formula, symmetry, system, method, remark, result
Hg5Zn2Te7, F222, "In substitutional on Hg (InHg) (site 1 of 3), 1 out of 10", DFT-PBEsol, doubtful: it relaxed to a cell whose proportions differ from the given one's by over 8%, substitution energy 0.16 eV
LaFe4Cu3O12, Im-3, "neutral Cu-on-Fe antisite defect (CuFe), 40-atom supercell, elemental reference states", DFT-PBEsol, -, E_f 1.94 eV